Computed values

hexagonal zinc telluride (space group P6_3mc), (10-10) slab, film 11.1 angstroms in thickness
functional: PBEsol
electron affinity (EA): 3.50 eV
lab value: ZnTe (F-43m): electron affinity = 3.5 eV (approximate value)

2H-niobium disulfide, sheet, 4 ML
functional: PBE+D3(BJ)
density of states N(E) averaged over approximately E_F ± 0.2 eV: 0.851 states/eV per atom